Relaxed structures from a DFT study of interstitial C next to interstitial C in C (Fd-3m)

They can include metastable forms, forms that only their symmetry keeps from distorting, and reference structures, such as a clean host or a free molecule. Many lattices were held, and may come from another functional. Learned potentials proposed many of the starting structures, and made any amorphous part.

A supercell with the defect (98 C atoms, charge -1, net moment 1 μB), relaxed in r2SCAN:
98
Lattice="-7.1196 3.5598 3.5598 -7.1196 -5.3397 1.7799 0 1.7799 8.8994" pbc="T T T"
C -3.997 -2.266 1.285
C -2.193 -0.478 1.295
C -5.064 0.308 2.095
C -1.222 0.371 2.12
C -4.876 -3.116 2.206
C -3.13 -1.393 2.15
C -3.359 1.448 2.286
C -4.121 -0.544 2.931
C -7.524 -4.025 3.076
C -5.76 -2.233 3.07
C -7.518 -0.378 3.076
C -5.752 1.325 3.112
C -3.29 0.554 3.2
C -6.625 -3.099 3.931
C -8.364 -1.193 3.915
C -4.893 -1.331 3.978
C -6.641 0.473 4.001
C -8.441 2.204 3.99
C -4.829 2.242 4.032
C -9.829 -2.726 4.229
C -2.761 0.793 4.432
C -7.525 -2.151 4.713
C -8.625 -3.027 4.939
C -3.998 -2.198 4.897
C -9.304 -0.411 4.906
C -5.765 -0.432 4.883
C -7.542 1.341 4.899
C -5.763 3.122 4.906
C -11.064 -2.092 4.982
C -2.156 -0.423 5.021
C -3.983 1.418 5.065
C -13.758 -1.335 5.762
C -6.695 -1.342 5.761
C -3.113 -1.318 5.798
C -4.886 0.449 5.811
C -8.446 0.466 5.794
C -6.659 2.219 5.796
C -10.22 -1.273 5.883
C -1.266 0.392 5.936
C -3.19 2.305 5.979
C -8.811 -3.448 6.211
C -5.804 -2.233 6.667
C -7.581 -0.458 6.669
C -4.004 -0.455 6.681
C -11.117 -0.404 6.718
C -5.795 1.325 6.683
C -9.361 1.358 6.675
C -7.57 3.128 6.653
C -7.581 -4.057 6.802
C -2.225 1.336 6.772
C -9.418 -2.225 6.866
C -6.68 -3.122 7.596
C -12.028 -1.313 7.6
C -8.464 -1.338 7.611
C -4.909 -1.346 7.555
C -6.697 0.435 7.557
C -3.125 0.418 7.582
C -10.24 0.473 7.587
C -4.94 2.225 7.594
C -8.479 2.261 7.562
C -6.72 4.025 7.57
C -5.8 -0.467 8.433
C -7.6 1.339 8.43
C -4.025 1.289 8.43
C -7.562 -2.229 8.484
C -12.925 -0.417 8.458
C -9.355 -0.429 8.479
C -5.833 3.117 8.451
C -11.177 -2.18 8.556
C -6.676 -1.343 9.346
C -4.923 0.403 9.308
C -12.026 0.457 9.349
C -8.472 0.451 9.343
C -6.725 2.208 9.321
C -3.145 2.154 9.288
C -8.45 -3.114 9.392
C -10.256 -1.309 9.391
C -4.165 2.922 10.11
C -5.759 -2.227 10.22
C -7.583 -0.463 10.224
C -9.344 1.349 10.228
C -5.885 1.257 10.154
C -9.365 -2.22 10.262
C -11.128 -0.433 10.257
C -7.53 3.094 10.295
C -12.043 -1.351 11.12
C -8.459 -1.33 11.125
C -6.703 0.42 11.09
C -10.233 0.474 11.111
C -8.439 2.233 11.123
C -6.641 3.998 11.155
C -12.876 -0.455 12.041
C -9.265 -0.305 11.96
C -11.113 1.334 12.002
C -9.33 3.096 12.011
C -7.536 4.889 12.025
C -11.977 0.458 12.916
C -10.224 2.209 12.889

A supercell with the defect (98 C atoms, charge -1, net moment 1 μB), relaxed in HSE06:
98
Lattice="-7.1196 3.5598 3.5598 -7.1196 -5.3397 1.7799 0 1.7799 8.8994" pbc="T T T"
C -3.997 -2.266 1.285
C -2.195 -0.477 1.295
C -5.063 0.309 2.096
C -1.22 0.371 2.118
C -4.875 -3.116 2.206
C -3.129 -1.392 2.151
C -3.358 1.445 2.286
C -4.123 -0.545 2.931
C -7.524 -4.024 3.076
C -5.76 -2.233 3.07
C -7.517 -0.378 3.075
C -5.751 1.325 3.112
C -3.296 0.557 3.202
C -6.626 -3.099 3.931
C -8.365 -1.194 3.916
C -4.894 -1.333 3.978
C -6.641 0.473 4.001
C -8.441 2.204 3.99
C -4.828 2.241 4.031
C -9.834 -2.723 4.232
C -2.759 0.794 4.434
C -7.524 -2.149 4.713
C -8.626 -3.027 4.938
C -3.998 -2.198 4.897
C -9.305 -0.412 4.907
C -5.766 -0.432 4.884
C -7.542 1.341 4.899
C -5.763 3.122 4.905
C -11.063 -2.093 4.981
C -2.155 -0.424 5.021
C -3.983 1.419 5.065
C -13.757 -1.335 5.762
C -6.694 -1.342 5.761
C -3.112 -1.318 5.798
C -4.887 0.449 5.811
C -8.446 0.466 5.794
C -6.658 2.219 5.795
C -10.218 -1.274 5.884
C -1.267 0.393 5.936
C -3.189 2.304 5.979
C -8.813 -3.448 6.213
C -5.804 -2.233 6.667
C -7.581 -0.458 6.67
C -4.005 -0.455 6.681
C -11.118 -0.404 6.719
C -5.795 1.325 6.683
C -9.361 1.357 6.675
C -7.568 3.126 6.654
C -7.581 -4.058 6.802
C -2.225 1.336 6.77
C -9.419 -2.225 6.866
C -6.679 -3.122 7.596
C -12.027 -1.313 7.6
C -8.463 -1.337 7.612
C -4.909 -1.346 7.555
C -6.697 0.436 7.557
C -3.125 0.417 7.581
C -10.239 0.473 7.588
C -4.94 2.224 7.594
C -8.478 2.261 7.562
C -6.72 4.024 7.569
C -5.8 -0.467 8.433
C -7.6 1.339 8.431
C -4.026 1.289 8.429
C -7.563 -2.229 8.484
C -12.925 -0.417 8.458
C -9.355 -0.43 8.48
C -5.833 3.117 8.451
C -11.177 -2.179 8.557
C -6.675 -1.343 9.347
C -4.922 0.403 9.309
C -12.026 0.457 9.349
C -8.471 0.451 9.343
C -6.725 2.208 9.321
C -3.145 2.153 9.288
C -8.45 -3.113 9.392
C -10.255 -1.31 9.39
C -4.166 2.92 10.109
C -5.759 -2.227 10.22
C -7.583 -0.463 10.224
C -9.344 1.35 10.228
C -5.886 1.257 10.154
C -9.365 -2.221 10.262
C -11.129 -0.432 10.257
C -7.53 3.094 10.295
C -12.043 -1.352 11.119
C -8.458 -1.33 11.127
C -6.702 0.42 11.091
C -10.233 0.475 11.111
C -8.439 2.232 11.123
C -6.641 3.998 11.155
C -12.877 -0.454 12.041
C -9.264 -0.305 11.961
C -11.113 1.335 12.002
C -9.331 3.096 12.011
C -7.537 4.889 12.025
C -11.977 0.458 12.915
C -10.224 2.209 12.89

A supercell with the defect (98 C atoms, charge -1, net moment 1 μB), relaxed in PBEsol:
98
Lattice="-7.1196 3.5598 3.5598 -7.1196 -5.3397 1.7799 0 1.7799 8.8994" pbc="T T T"
C -3.998 -2.266 1.284
C -2.196 -0.476 1.297
C -3.129 -1.394 2.149
C -5.065 0.311 2.097
C -1.23 0.376 2.128
C -4.876 -3.116 2.205
C -3.366 1.454 2.282
C -4.122 -0.547 2.931
C -7.527 -4.023 3.078
C -5.759 -2.232 3.069
C -7.515 -0.376 3.075
C -5.748 1.326 3.113
C -3.278 0.548 3.196
C -6.624 -3.1 3.931
C -8.364 -1.191 3.917
C -4.893 -1.332 3.979
C -6.64 0.474 4.002
C -8.441 2.206 3.99
C -4.828 2.239 4.03
C -9.83 -2.719 4.228
C -2.758 0.792 4.436
C -7.521 -2.149 4.714
C -8.624 -3.03 4.935
C -3.999 -2.198 4.898
C -9.304 -0.412 4.906
C -5.765 -0.432 4.885
C -7.542 1.342 4.899
C -5.764 3.122 4.906
C -11.069 -2.092 4.983
C -2.154 -0.427 5.023
C -3.985 1.418 5.063
C -13.76 -1.336 5.764
C -6.694 -1.342 5.762
C -3.113 -1.319 5.799
C -4.888 0.448 5.811
C -8.446 0.466 5.794
C -6.66 2.22 5.796
C -10.218 -1.273 5.883
C -1.266 0.393 5.938
C -3.189 2.303 5.978
C -8.81 -3.45 6.214
C -5.804 -2.232 6.668
C -7.581 -0.458 6.67
C -4.005 -0.456 6.681
C -11.118 -0.404 6.719
C -5.795 1.325 6.683
C -9.361 1.358 6.675
C -7.572 3.128 6.656
C -7.577 -4.057 6.803
C -2.224 1.336 6.77
C -9.417 -2.223 6.862
C -6.679 -3.12 7.597
C -12.028 -1.314 7.599
C -8.462 -1.336 7.611
C -4.909 -1.346 7.555
C -6.697 0.436 7.557
C -3.126 0.418 7.581
C -10.239 0.473 7.588
C -4.941 2.224 7.594
C -8.48 2.26 7.563
C -6.721 4.025 7.57
C -5.801 -0.467 8.433
C -7.601 1.338 8.43
C -4.026 1.289 8.429
C -5.835 3.118 8.45
C -7.563 -2.228 8.484
C -12.925 -0.417 8.458
C -9.356 -0.43 8.479
C -11.178 -2.179 8.556
C -6.676 -1.342 9.347
C -4.923 0.403 9.309
C -12.026 0.457 9.349
C -8.472 0.451 9.343
C -6.726 2.208 9.321
C -3.146 2.155 9.288
C -8.45 -3.113 9.392
C -10.256 -1.309 9.39
C -4.171 2.924 10.104
C -5.761 -2.226 10.22
C -7.583 -0.463 10.224
C -9.344 1.35 10.228
C -5.887 1.256 10.153
C -9.366 -2.22 10.262
C -11.13 -0.431 10.257
C -7.528 3.093 10.297
C -12.047 -1.349 11.117
C -8.46 -1.329 11.126
C -6.703 0.419 11.092
C -10.235 0.476 11.11
C -8.439 2.233 11.123
C -6.64 3.999 11.156
C -12.877 -0.453 12.041
C -9.263 -0.301 11.957
C -11.113 1.335 12.002
C -9.331 3.096 12.011
C -7.537 4.889 12.025
C -11.978 0.458 12.916
C -10.224 2.208 12.889

A supercell with the defect (98 C atoms, charge -1, net moment 1 μB), relaxed in RPBE:
98
Lattice="-7.1196 3.5598 3.5598 -7.1196 -5.3397 1.7799 0 1.7799 8.8994" pbc="T T T"
C -3.998 -2.266 1.284
C -2.196 -0.476 1.297
C -3.129 -1.394 2.15
C -5.065 0.311 2.097
C -1.23 0.377 2.129
C -4.876 -3.116 2.206
C -3.366 1.453 2.283
C -4.122 -0.547 2.932
C -7.527 -4.023 3.079
C -5.759 -2.233 3.07
C -7.515 -0.377 3.076
C -5.748 1.326 3.113
C -3.28 0.549 3.197
C -6.625 -3.1 3.932
C -8.364 -1.191 3.918
C -4.893 -1.332 3.98
C -6.64 0.474 4.002
C -8.441 2.206 3.99
C -4.829 2.239 4.03
C -9.831 -2.719 4.228
C -2.758 0.791 4.436
C -7.521 -2.149 4.715
C -8.623 -3.033 4.934
C -3.999 -2.198 4.898
C -9.304 -0.412 4.906
C -5.765 -0.432 4.885
C -7.542 1.342 4.899
C -5.764 3.122 4.906
C -11.068 -2.092 4.982
C -2.155 -0.427 5.023
C -3.985 1.418 5.063
C -13.76 -1.336 5.764
C -6.694 -1.342 5.762
C -3.114 -1.319 5.799
C -4.888 0.448 5.811
C -8.446 0.466 5.794
C -6.66 2.221 5.796
C -10.218 -1.273 5.883
C -1.266 0.393 5.937
C -3.189 2.303 5.978
C -8.81 -3.449 6.214
C -5.804 -2.232 6.667
C -7.581 -0.458 6.67
C -4.005 -0.456 6.681
C -11.118 -0.404 6.719
C -5.796 1.325 6.683
C -9.361 1.357 6.675
C -7.572 3.129 6.656
C -7.577 -4.057 6.803
C -2.224 1.336 6.77
C -9.417 -2.223 6.862
C -6.678 -3.12 7.596
C -12.028 -1.314 7.599
C -8.462 -1.336 7.611
C -4.909 -1.346 7.555
C -6.697 0.436 7.557
C -3.126 0.417 7.581
C -10.239 0.473 7.588
C -4.941 2.224 7.594
C -8.48 2.26 7.563
C -6.721 4.026 7.569
C -5.801 -0.467 8.433
C -7.601 1.338 8.43
C -4.026 1.289 8.429
C -5.835 3.118 8.45
C -7.563 -2.228 8.484
C -12.925 -0.417 8.458
C -9.355 -0.429 8.479
C -11.178 -2.179 8.556
C -6.676 -1.343 9.347
C -4.923 0.403 9.309
C -12.026 0.457 9.349
C -8.471 0.451 9.343
C -6.725 2.208 9.32
C -3.145 2.155 9.287
C -8.45 -3.113 9.392
C -10.255 -1.309 9.39
C -4.171 2.924 10.104
C -5.761 -2.226 10.221
C -7.583 -0.463 10.224
C -9.344 1.35 10.228
C -5.886 1.256 10.153
C -9.365 -2.22 10.262
C -11.13 -0.431 10.257
C -7.528 3.093 10.296
C -12.046 -1.349 11.117
C -8.46 -1.33 11.126
C -6.703 0.419 11.092
C -10.235 0.475 11.11
C -8.439 2.233 11.123
C -6.64 3.999 11.156
C -12.877 -0.453 12.041
C -9.263 -0.302 11.957
C -11.114 1.335 12.002
C -9.331 3.096 12.011
C -7.537 4.889 12.026
C -11.978 0.458 12.916
C -10.224 2.208 12.889
